First-principles data

| formula | symmetry | functional | lowest zone-centre optic mode frequency (negative when imaginary) [cm⁻¹] |
|---|---|---|---|
| TaVW2 | P4/mmm | MACE-MPA-0 (machine-learned potential) | 130.1 |
| KSnP | P6$_3$/mmc, #194 | PET-OMAD-S (machine-learned potential) | -47.42 |